Simulation summary

the gas-phase abstraction Ru(C6H6)(chd) + CH3 → Ru(cyclo[CH2CHCHCHCHCH])(C6H6) + CH4, chd: 1,3-cyclohexadiene by r²SCAN-D4//ωB97X-D3(BJ) (remark: the same calculation in ωB97M-V missed its lab check on activation energies) => enthalpy barrier at 298 K with respect to the free reactants on the doublet potential energy surface 18.0 kJ mol⁻¹
gas-phase addition of HCl to WOCl₄ to form W(OH)Cl₅ by PW6B95-D3(BJ)//ωB97X-D3(BJ) (remark: not checked against measurements) => activation enthalpy ΔH‡ at 298 K for the singlet pathway from isolated reactants 83.0 kJ mol⁻¹
the gas-phase reaction SiH2I2 + NH3 → SiHI2(NH2) + H2 by PBE0-D3(BJ) (remark: not checked against measurements; the barrier from the reactants' complex may be much higher) => one-step activation enthalpy at 298 K relative to the separated reactants 128.1 kJ mol⁻¹, S(TS) − ΣS(separated reactants) at 298 K and 1 bar, one step -142 J/(mol K)
gas-phase oxidative addition Ru(Me-amd)2(CO) + H2O → RuH(Me-amd)2(OH)(CO), Me-amd: N,N'-dimethylacetamidinate by PW6B95-D3(BJ)//ωB97X-D3(BJ) (remark: the same calculation in ωB97M-V missed its lab check on activation energies; part of the path wasn't followed, so the barrier may be higher) => activation enthalpy ΔH‡ at 298 K for the singlet pathway from isolated reactants 88.2 kJ mol⁻¹
gas-phase reaction SnH3(OEt) → SnH2 + EtOH by ωB97M(2)//PBE0-D3(BJ) (remark: not checked against measurements) => ΔH^‡(298 K), single step 198.0 kJ mol⁻¹
SiCl(CH₃)₃ + SiCl₂ → CH₃SiCl(CH₃)SiCl₂CH₃ (insertion, gas phase) by ωB97M-V//ωB97X-D3(BJ) (remark: this method missed its lab check on activation energies) => activation enthalpy ΔH‡ at 298 K for the singlet pathway from isolated reactants 113.1 kJ mol⁻¹
gas-phase protolysis CoCp2 + HCl → CoCpCl + CpH by PW6B95-D3(BJ)//ωB97X-D3(BJ) (remark: the same calculation in ωB97M-V missed its lab check on activation energies; a lower saddle may exist) => enthalpy barrier at 298 K with respect to the free reactants on the doublet potential energy surface 99.3 kJ mol⁻¹
protonolysis reaction Rh(CH₂CHCH₂)₃(g) + CH₃OH(g) → Rh(CH₂CHCH₂)₂(CH₃O)(g) + CH₃CHCH₂(g) by PW6B95-D3(BJ)//ωB97X-D3(BJ) (remark: the same calculation in ωB97M-V missed its lab check on activation energies; the saddle lies below the separated products) => activation enthalpy ΔH‡ at 298 K for the singlet pathway from isolated reactants 52.1 kJ mol⁻¹
gas-phase ligand-exchange reaction SiH₂Cl₂ + SiH₃N(CH₃)₂ → SiHCl₂N(CH₃)₂ + SiH₄ by PW6B95-D3(BJ)//ωB97X-D3(BJ) (remark: not checked against measurements; part of the path wasn't followed, so the barrier may be higher) => activation enthalpy ΔH‡ at 298 K for the singlet pathway from isolated reactants 63.6 kJ mol⁻¹
gas-phase reaction Zn(C2H5)Cl → ZnHCl + C2H4 by r²SCAN-D4//PBE0-D3(BJ) (remark: the same calculation in ωB97M-V missed its lab check on main-group barriers) => ΔH‡_298 (single step) 204.0 kJ mol⁻¹
gas-phase reaction Ru(dmbd)(CO)2 + Si(NH2)4 → RuH(NHSi(NH2)3)(dmbd)(CO)2, second reactant: a molecular model of an amino group; surface modeled: silicon nitride; dmbd: 2,3-dimethylbutadiene by PW6B95-D3(BJ)//ωB97X-D3(BJ) (remark: not checked against measurements; part of the path wasn't followed, so the barrier may be higher) => activation enthalpy ΔH‡ at 298 K for the singlet pathway from isolated reactants 83.8 kJ mol⁻¹
gas-phase reaction CH3C(CH2)OH → CH2CCH2 + H2O by RPBE//PBE0-D3(BJ) (remark: the same calculation in ωB97M-V missed its lab check on main-group barriers) => ΔH‡_298 (single step) 297.8 kJ mol⁻¹
gas-phase reaction MoHCl3(NCMe)2 → MoCl2(NCMe)2 + HCl, NCMe: acetonitrile by ωB97M-V//PBE0-D3(BJ) (remark: not checked against measurements; the products need a change of spin) => ΔH^‡(298 K), single step 143.2 kJ mol⁻¹, Gibbs free energy of activation at 298 K and 1 bar (one step) 137 kJ mol⁻¹, Gibbs free energy of activation at 500 K and 1 bar (one step) 134 kJ mol⁻¹, Gibbs free energy of activation at 700 K and 1 bar (one step) 132 kJ mol⁻¹
the gas-phase reaction RhCp(CO)2 + NH3 → Rh(NH2)(CO)2 + CpH by r²SCAN-D4//PBE0-D3(BJ) (remark: not checked against measurements; the saddle lies below the separated products; the barrier from the reactants' complex may be much higher) => one-step activation enthalpy at 298 K relative to the separated reactants 108.2 kJ mol⁻¹
gas-phase reaction W(NMe2)5 → WH(NMe2)4 + MeN=CH2 by PBE0-D3(BJ) (remark: not checked against measurements) => ΔH^‡(298 K), single step 135.8 kJ mol⁻¹, ΔS‡ (298 K, 1 bar), one step 3 J/(mol K)
gas-phase reaction cyclo[C(CH2CH3)(SiH3)CHCHCHCH] → cyclo[C(CHCH3)CHCHCHCH] + SiH4 by r²SCAN-D4//PBE0-D3(BJ) (remark: the same calculation in ωB97M-V missed its lab check on main-group barriers) => ΔH‡_298 (single step) 261.9 kJ mol⁻¹
gas-phase silylation Si(CH3)3(N(CH3)2) + Si2H6 → CH3N(CH3)Si(CH3)2SiH3 + SiH3CH3 by PW6B95-D3(BJ)//ωB97X-D3(BJ) (remark: not checked against measurements) => activation enthalpy ΔH‡ at 298 K for the singlet pathway from isolated reactants 312.4 kJ mol⁻¹
gas-phase reaction SiF(CH3)3 → Si(CH2)(CH3)2 + HF by rev-vdW-DF2//PBE0-D3(BJ) (remark: the same calculation in ωB97M-V missed its lab check on main-group barriers; the saddle lies below the separated products) => ΔH‡_298 (single step) 311.6 kJ mol⁻¹
AlH(CH₃)₂ + SiH₂Cl₂ → Al(SiHCl₂)(CH₃)₂ + H₂ (silylation, gas phase) by PW6B95-D3(BJ)//ωB97X-D3(BJ) (remark: not checked against measurements) => activation enthalpy ΔH‡ at 298 K for the singlet pathway from isolated reactants 89.5 kJ mol⁻¹
gas-phase reaction P(OEt)3 + H2O → P(OH)(OEt)2 + EtOH by ωB97M(2)//PBE0-D3(BJ) (remark: not checked against measurements; the barrier from the reactants' complex may be much higher) => one-step activation enthalpy at 298 K relative to the separated reactants 157.2 kJ mol⁻¹
gas-phase abstraction pathway from NbF₅ + H to NbF₄ + HF by r²SCAN-D4//ωB97X-D3(BJ) (remark: the same calculation in ωB97M-V missed its lab check on activation energies) => enthalpy barrier at 298 K with respect to the free reactants on the doublet potential energy surface 38.4 kJ mol⁻¹
gas-phase protolysis Rh(C2H4)2Cp + HCOOH → Rh(C2H4)2(HCOO) + CpH by PW6B95-D3(BJ)//ωB97X-D3(BJ) (remark: the same calculation in ωB97M-V missed its lab check on activation energies; part of the path wasn't followed, so the barrier may be higher) => activation enthalpy ΔH‡ at 298 K for the singlet pathway from isolated reactants 107.5 kJ mol⁻¹
gas-phase oxidative addition of Si₂H₆ to Pt(CH₃)₂(CO) to form Pt(SiH₃)₂(CH₃)₂(CO) by r²SCAN-D4//ωB97X-D3(BJ) (remark: the same calculation in ωB97M-V missed its lab check on activation energies) => activation enthalpy ΔH‡ at 298 K for the singlet pathway from isolated reactants -56.2 kJ mol⁻¹
gas-phase ligand-exchange reaction GeH₄ + SiH₃N(CH₃)₂ → GeH₃N(CH₃)₂ + SiH₄ by r²SCAN-D4//ωB97X-D3(BJ) (remark: not checked against measurements) => activation enthalpy ΔH‡ at 298 K for the singlet pathway from isolated reactants 127.8 kJ mol⁻¹
gas-phase reaction Y(OMe)3 + NH3 → Y(NH2)(OMe)2 + MeOH by ωB97M(2)//ωB97M-V (remark: not checked against measurements; the saddle lies below the separated products; the reactants first form a complex; the barrier from the reactants' complex may be much higher) => one-step activation enthalpy at 298 K relative to the separated reactants -25.8 kJ mol⁻¹
protonolysis reaction TiCl₄(g) + CH₃OH(g) → Ti(CH₃O)Cl₃(g) + HCl(g) by r²SCAN-D4//ωB97X-D3(BJ) (remark: the same calculation in ωB97M-V missed its lab check on activation energies) => activation enthalpy ΔH‡ at 298 K for the singlet pathway from isolated reactants 7.6 kJ mol⁻¹
gas-phase ligand-exchange reaction SiCl(CH₃)₃ + Si₂H₆ → SiHCl(CH₃)₂ + CH₃SiH₂SiH₃ by ωB97M-V//ωB97X-D3(BJ) (remark: not checked against measurements) => activation enthalpy ΔH‡ at 298 K for the singlet pathway from isolated reactants 277.4 kJ mol⁻¹
gas-phase reaction GeH3(vinyl) → GeH2 + C2H4 by CCSD(T)//PBE0-D3(BJ) (remark: not checked against measurements) => ΔH^‡(298 K), single step 235.7 kJ mol⁻¹
the gas-phase reaction SiMe3(OEt) + H2O → SiMe3(OH) + EtOH by ωB97M(2)//PBE0-D3(BJ) (remark: not checked against measurements; the barrier from the reactants' complex may be much higher) => one-step activation enthalpy at 298 K relative to the separated reactants 124.5 kJ mol⁻¹
protonolysis reaction BCl₃(g) + NH₃(g) → BCl₂NH₂(g) + HCl(g) by PBE0-D3(BJ)//ωB97X-D3(BJ) (remark: the same calculation in ωB97M-V missed its lab check on activation energies) => activation enthalpy ΔH‡ at 298 K for the singlet pathway from isolated reactants 4.8 kJ mol⁻¹
gas-phase reaction Te(OMe)2 + NH3 → Te(NH2)(OMe) + MeOH by CCSD(T)//PBE0-D3(BJ) (remark: not checked against measurements; the barrier from the reactants' complex may be much higher) => one-step activation enthalpy at 298 K relative to the separated reactants 73.9 kJ mol⁻¹
gas-phase reaction SnMe3(iPr) → SnHMe3 + propene by r²SCAN-D4//PBE0-D3(BJ) (remark: not checked against measurements) => ΔH^‡(298 K), single step 305.2 kJ mol⁻¹